Calculated properties

an isolated pair of neutral F and Na atoms (lowest electronic state found) was studied in scalar-relativistic r2SCAN, where its ΔE from the lowest to the next-lowest electronic configuration found at R = 0.45 Å equals 0.45 eV, its ΔE from the lowest to the next-lowest electronic configuration found at R = 0.5 Å equals 0.60 eV, its ΔE from the lowest to the next-lowest electronic configuration found at R = 0.6 Å equals 0.89 eV, its ΔE from the lowest to the next-lowest electronic configuration found at R = 0.9 Å equals 0.96 eV and its ΔE from the lowest to the next-lowest electronic configuration found at R = 1 Å equals 0.36 eV.

an isolated pair of neutral Xe and Ta atoms (lowest electronic state found) was studied in scalar-relativistic r2SCAN, where its ΔE from the lowest to the next-lowest electronic configuration found at R = 1.2 Å equals 0.62 eV, its ΔE from the lowest to the next-lowest electronic configuration found at R = 1.3 Å equals 0.22 eV, its ΔE from the lowest to the next-lowest electronic configuration found at R = 1.4 Å equals 0.09 eV, its ΔE from the lowest to the next-lowest electronic configuration found at R = 1.5 Å equals 0.14 eV, its ΔE from the lowest to the next-lowest electronic configuration found at R = 1.6 Å equals 0.13 eV and its ΔE from the lowest to the next-lowest electronic configuration found at R = 1.8 Å equals 0.12 eV.

Within scalar-relativistic r2SCAN, the isolated neutral Ga–Ir diatomic system (lowest-energy electronic solution found) is found to have a ΔE from the lowest to the next-lowest electronic configuration found at R = 0.35 Å of 0.14 eV, a ΔE from the lowest to the next-lowest electronic configuration found at R = 0.4 Å of 0.07 eV, a ΔE from the lowest to the next-lowest electronic configuration found at R = 0.45 Å of 0.36 eV, a ΔE from the lowest to the next-lowest electronic configuration found at R = 1.2 Å of 0.90 eV, a ΔE from the lowest to the next-lowest electronic configuration found at R = 1.3 Å of 0.45 eV and a ΔE from the lowest to the next-lowest electronic configuration found at R = 1.4 Å of 0.37 eV.

the isolated neutral Mo–Hg diatomic system (lowest-energy electronic solution found) was studied in scalar-relativistic r2SCAN, where its ΔE from the lowest to the next-lowest electronic configuration found at R = 0.4 Å equals 0.41 eV, its ΔE from the lowest to the next-lowest electronic configuration found at R = 0.45 Å equals 0.70 eV, its ΔE from the lowest to the next-lowest electronic configuration found at R = 0.5 Å equals 0.24 eV, its ΔE from the lowest to the next-lowest electronic configuration found at R = 0.6 Å equals 0.34 eV, its ΔE from the lowest to the next-lowest electronic configuration found at R = 0.7 Å equals 0.01 eV and its ΔE from the lowest to the next-lowest electronic configuration found at R = 0.8 Å equals 0.02 eV.

the isolated neutral Sr–Zr diatomic system (lowest-energy electronic solution found) was studied in scalar-relativistic r2SCAN, where its ΔE from the lowest to the next-lowest electronic configuration found at R = 1 Å equals 0.55 eV, its ΔE from the lowest to the next-lowest electronic configuration found at R = 1.1 Å equals 0.27 eV, its ΔE from the lowest to the next-lowest electronic configuration found at R = 1.3 Å equals 0.72 eV, its ΔE from the lowest to the next-lowest electronic configuration found at R = 1.4 Å equals 0.87 eV, its ΔE from the lowest to the next-lowest electronic configuration found at R = 1.5 Å equals 0.84 eV and its ΔE from the lowest to the next-lowest electronic configuration found at R = 1.6 Å equals 0.70 eV.

Within scalar-relativistic r2SCAN, an isolated pair of neutral Ca atoms (lowest electronic state found) is found to have a ΔE from the lowest to the next-lowest electronic configuration found at R = 1.2 Å of 0.05 eV, a ΔE from the lowest to the next-lowest electronic configuration found at R = 1.3 Å of 0.23 eV, a ΔE from the lowest to the next-lowest electronic configuration found at R = 1.4 Å of 0.33 eV, a ΔE from the lowest to the next-lowest electronic configuration found at R = 1.5 Å of 0.38 eV, a ΔE from the lowest to the next-lowest electronic configuration found at R = 1.6 Å of 0.43 eV and a ΔE from the lowest to the next-lowest electronic configuration found at R = 1.8 Å of 0.63 eV.

an isolated pair of neutral C and Si atoms (lowest electronic state found) was studied in scalar-relativistic r2SCAN, where its ΔE from the lowest to the next-lowest electronic configuration found at R = 0.07 Å equals 0.25 eV, its ΔE from the lowest to the next-lowest electronic configuration found at R = 0.1 Å equals 0.72 eV, its ΔE from the lowest to the next-lowest electronic configuration found at R = 0.125 Å equals 0.95 eV, its ΔE from the lowest to the next-lowest electronic configuration found at R = 1.3 Å equals 0.38 eV, its ΔE from the lowest to the next-lowest electronic configuration found at R = 1.4 Å equals 0.20 eV and its ΔE from the lowest to the next-lowest electronic configuration found at R = 1.5 Å equals 0.66 eV.

Within scalar-relativistic r2SCAN, the isolated neutral Mg–Sc diatomic system (lowest-energy electronic solution found) is found to have a ΔE from the lowest to the next-lowest electronic configuration found at R = 0.5 Å of 0.09 eV, a ΔE from the lowest to the next-lowest electronic configuration found at R = 0.7 Å of 0.87 eV, a ΔE from the lowest to the next-lowest electronic configuration found at R = 0.8 Å of 0.61 eV, a ΔE from the lowest to the next-lowest electronic configuration found at R = 0.9 Å of 0.04 eV, a ΔE from the lowest to the next-lowest electronic configuration found at R = 1 Å of 0.51 eV and a ΔE from the lowest to the next-lowest electronic configuration found at R = 1.1 Å of 0.35 eV.

the isolated neutral Sc–Sn diatomic system (lowest-energy electronic solution found) was studied in scalar-relativistic r2SCAN, where its ΔE from the lowest to the next-lowest electronic configuration found at R = 0.7 Å equals 0.39 eV, its ΔE from the lowest to the next-lowest electronic configuration found at R = 0.8 Å equals 0.05 eV, its ΔE from the lowest to the next-lowest electronic configuration found at R = 0.9 Å equals 0.74 eV, its ΔE from the lowest to the next-lowest electronic configuration found at R = 1.1 Å equals 0.63 eV, its ΔE from the lowest to the next-lowest electronic configuration found at R = 1.2 Å equals 0.24 eV and its ΔE from the lowest to the next-lowest electronic configuration found at R = 1.3 Å equals 0.64 eV.

Within scalar-relativistic r2SCAN, the isolated neutral Ru–Ag diatomic system (lowest-energy electronic solution found) is found to have a ΔE from the lowest to the next-lowest electronic configuration found at R = 0.4 Å of 0.47 eV, a ΔE from the lowest to the next-lowest electronic configuration found at R = 0.45 Å of 0.52 eV, a ΔE from the lowest to the next-lowest electronic configuration found at R = 0.5 Å of 0.31 eV, a ΔE from the lowest to the next-lowest electronic configuration found at R = 0.6 Å of 0.43 eV, a ΔE from the lowest to the next-lowest electronic configuration found at R = 0.7 Å of 0.17 eV and a ΔE from the lowest to the next-lowest electronic configuration found at R = 0.8 Å of 0.53 eV.

Within scalar-relativistic r2SCAN, the isolated neutral Zn–Tc diatomic system (lowest-energy electronic solution found) is found to have a ΔE from the lowest to the next-lowest electronic configuration found at R = 0.6 Å of 0.76 eV, a ΔE from the lowest to the next-lowest electronic configuration found at R = 0.7 Å of 0.75 eV, a ΔE from the lowest to the next-lowest electronic configuration found at R = 0.8 Å of 0.71 eV, a ΔE from the lowest to the next-lowest electronic configuration found at R = 0.9 Å of 0.78 eV, a ΔE from the lowest to the next-lowest electronic configuration found at R = 1 Å of 0.88 eV and a ΔE from the lowest to the next-lowest electronic configuration found at R = 1.1 Å of 0.21 eV.

the isolated neutral Be–Cs diatomic system (lowest-energy electronic solution found) was studied in scalar-relativistic r2SCAN, where its ΔE from the lowest to the next-lowest electronic configuration found at R = 0.2 Å equals 0.49 eV, its ΔE from the lowest to the next-lowest electronic configuration found at R = 0.25 Å equals 0.06 eV, its ΔE from the lowest to the next-lowest electronic configuration found at R = 0.3 Å equals 0.60 eV, its ΔE from the lowest to the next-lowest electronic configuration found at R = 0.45 Å equals 0.68 eV, its ΔE from the lowest to the next-lowest electronic configuration found at R = 0.5 Å equals 0.23 eV and its ΔE from the lowest to the next-lowest electronic configuration found at R = 0.6 Å equals 0.83 eV.

the isolated neutral Xe–Xe diatomic system (lowest-energy electronic solution found) was studied in scalar-relativistic r2SCAN, where its ΔE from the lowest to the next-lowest electronic configuration found at R = 0.35 Å equals 0.47 eV, its ΔE from the lowest to the next-lowest electronic configuration found at R = 0.6 Å equals 0.69 eV, its ΔE from the lowest to the next-lowest electronic configuration found at R = 0.8 Å equals 0.11 eV, its ΔE from the lowest to the next-lowest electronic configuration found at R = 0.9 Å equals 0.01 eV, its ΔE from the lowest to the next-lowest electronic configuration found at R = 1 Å equals 0.48 eV and its ΔE from the lowest to the next-lowest electronic configuration found at R = 1.1 Å equals 0.54 eV.

Within scalar-relativistic r2SCAN, the isolated neutral Hf–Ir diatomic system (lowest-energy electronic solution found) is found to have a ΔE from the lowest to the next-lowest electronic configuration found at R = 0.45 Å of 0.59 eV, a ΔE from the lowest to the next-lowest electronic configuration found at R = 0.5 Å of 0.11 eV, a ΔE from the lowest to the next-lowest electronic configuration found at R = 0.6 Å of 0.75 eV, a ΔE from the lowest to the next-lowest electronic configuration found at R = 0.7 Å of 0.80 eV, a ΔE from the lowest to the next-lowest electronic configuration found at R = 0.8 Å of 0.65 eV and a ΔE from the lowest to the next-lowest electronic configuration found at R = 0.9 Å of 0.15 eV.

the isolated neutral Be–Rh diatomic system (lowest-energy electronic solution found) was studied in scalar-relativistic r2SCAN, where its ΔE from the lowest to the next-lowest electronic configuration found at R = 1.5 Å equals 0.73 eV and its ΔE from the lowest to the next-lowest electronic configuration found at R = 1.6 Å equals 0.74 eV.

Within scalar-relativistic r2SCAN, the isolated neutral Mn–Ni diatomic system (lowest-energy electronic solution found) is found to have a ΔE from the lowest to the next-lowest electronic configuration found at R = 0.25 Å of 0.72 eV, a ΔE from the lowest to the next-lowest electronic configuration found at R = 0.45 Å of 0.67 eV, a ΔE from the lowest to the next-lowest electronic configuration found at R = 0.6 Å of 0.58 eV, a ΔE from the lowest to the next-lowest electronic configuration found at R = 0.7 Å of 0.78 eV, a ΔE from the lowest to the next-lowest electronic configuration found at R = 0.8 Å of 0.31 eV and a ΔE from the lowest to the next-lowest electronic configuration found at R = 0.9 Å of 0.28 eV.

the isolated neutral Nb–Cs diatomic system (lowest-energy electronic solution found) was studied in scalar-relativistic r2SCAN, where its ΔE from the lowest to the next-lowest electronic configuration found at R = 2.2 Å equals 0.18 eV, its ΔE from the lowest to the next-lowest electronic configuration found at R = 2.4 Å equals 0.61 eV, its ΔE from the lowest to the next-lowest electronic configuration found at R = 2.6 Å equals 0.80 eV and its ΔE from the lowest to the next-lowest electronic configuration found at R = 2.8 Å equals 0.67 eV.

an isolated pair of neutral Cr and Rb atoms (lowest electronic state found) was studied in scalar-relativistic r2SCAN, where its ΔE from the lowest to the next-lowest electronic configuration found at R = 0.9 Å equals 0.70 eV, its ΔE from the lowest to the next-lowest electronic configuration found at R = 1 Å equals 0.31 eV, its ΔE from the lowest to the next-lowest electronic configuration found at R = 1.1 Å equals 0.62 eV, its ΔE from the lowest to the next-lowest electronic configuration found at R = 1.2 Å equals 0.31 eV, its ΔE from the lowest to the next-lowest electronic configuration found at R = 1.4 Å equals 0.18 eV and its ΔE from the lowest to the next-lowest electronic configuration found at R = 1.5 Å equals 0.05 eV.

the isolated neutral N–Bi diatomic system (lowest-energy electronic solution found) was studied in scalar-relativistic r2SCAN, where its ΔE from the lowest to the next-lowest electronic configuration found at R = 0.5 Å equals 0.53 eV, its ΔE from the lowest to the next-lowest electronic configuration found at R = 0.7 Å equals 0.20 eV, its ΔE from the lowest to the next-lowest electronic configuration found at R = 0.9 Å equals 0.57 eV, its ΔE from the lowest to the next-lowest electronic configuration found at R = 1 Å equals 0.46 eV and its ΔE from the lowest to the next-lowest electronic configuration found at R = 1.1 Å equals 0.35 eV.

Within scalar-relativistic r2SCAN, the isolated neutral H–Ti diatomic system (lowest-energy electronic solution found) is found to have a ΔE from the lowest to the next-lowest electronic configuration found at R = 1.3 Å of 0.06 eV and a ΔE from the lowest to the next-lowest electronic configuration found at R = 1.4 Å of 0.05 eV.

an isolated pair of neutral Cr and Ag atoms (lowest electronic state found) was studied in scalar-relativistic r2SCAN, where its ΔE from the lowest to the next-lowest electronic configuration found at R = 0.25 Å equals 0.60 eV, its ΔE from the lowest to the next-lowest electronic configuration found at R = 0.35 Å equals 0.71 eV, its ΔE from the lowest to the next-lowest electronic configuration found at R = 0.5 Å equals 0.96 eV, its ΔE from the lowest to the next-lowest electronic configuration found at R = 0.6 Å equals 0.10 eV, its ΔE from the lowest to the next-lowest electronic configuration found at R = 0.7 Å equals 0.39 eV and its ΔE from the lowest to the next-lowest electronic configuration found at R = 0.8 Å equals 0.38 eV.

Within scalar-relativistic r2SCAN, the isolated neutral Cu–Cs diatomic system (lowest-energy electronic solution found) (remark: the basis may hold a barely bound electron too tightly) is found to have a ΔE from the lowest to the next-lowest electronic configuration found at R = 0.4 Å of 0.20 eV.

the isolated neutral Rb–Hg diatomic system (lowest-energy electronic solution found) was studied in scalar-relativistic r2SCAN, where its ΔE from the lowest to the next-lowest electronic configuration found at R = 3 Å equals 0.50 eV, its ΔE from the lowest to the next-lowest electronic configuration found at R = 3.25 Å equals 0.67 eV and its ΔE from the lowest to the next-lowest electronic configuration found at R = 3.5 Å equals 0.82 eV.

Within scalar-relativistic r2SCAN, an isolated pair of neutral In and I atoms (lowest electronic state found) is found to have a ΔE from the lowest to the next-lowest electronic configuration found at R = 0.6 Å of 0.17 eV, a ΔE from the lowest to the next-lowest electronic configuration found at R = 0.7 Å of 0.70 eV and a ΔE from the lowest to the next-lowest electronic configuration found at R = 0.9 Å of 0.52 eV.